Pb4 S5 Zn1 in R-3m, #166 by TASK → calculated E_gap 1.2 eV